amorphous SiO2 with 4.1 OH per 100 Å² of surface, SiHCl3 adsorbed, slab cell with a surface area of 1.45 nm²
functional: transition-state theory on optB88-vdW//r2SCAN+rVV10
remark: not checked against measurements; one patch of a glass that a learned potential made; the slab has a lower form
Arrhenius E_des for intact molecular desorption at 250 °C: 0.71 eV
log10 of the molecular desorption rate constant in s⁻¹ at 150 °C: 7.6
log10 of the molecular desorption rate constant in s⁻¹ at 250 °C: 9.2
log10 of the molecular desorption rate constant in s⁻¹ at 350 °C: 10.3
log10 of the molecular desorption rate constant in s⁻¹ at 450 °C: 11.0

InGaZnO4 (IGZO) (P2/m), interstitial F atom (F_i), cation-ordered structure, total magnetic moment 3 μB for q = +2 and 2 μB for q = +1, metastable configuration at q = +1
functional: DD-r2SCAN
remark: the same atoms are lower as another defect
(+2/+1) double donor level above the valence band: 0.66 eV
(+2/+1) double donor level below the conduction band: 3.42 eV

step in which adsorbed Ru(CH2CHCH2)2 and adsorbed O react to give adsorbed Ru(CH2CHCH2) and adsorbed CH2CHCH2O on Ru(0001)
functional: rev-vdW-DF2
remark: this method missed its lab check; the path may rise further; a lower path, on which other bonds change too, may exist; the barrier may be far too high, as the path may not begin at the reactant's lowest pose; only an estimate, as no saddle converged
Ea relative to separately adsorbed reactants: 1.92 eV

NiAl (Pm-3m), 0.2 at.% excess Al
functional: r2SCAN + dilute-defect thermodynamics
remark: this method missed its lab check on diffusion in compounds
effective diffusion activation energy at 300 °C, Al-site vacancy mechanism, E_f + Em: 4.05 eV
effective diffusion activation energy at 300 °C, Ni-site vacancy mechanism, E_f + Em: 2.82 eV
Q_eff (300 °C, Al antisite-vacancy pair, formation + migration): 3.17 eV
Q_eff (300 °C, Ni antisite-vacancy pair, formation + migration): 6.06 eV
apparent activation energy for interstitial-mediated diffusion at 300 °C, Ni interstitial, formation plus migration: 4.96 eV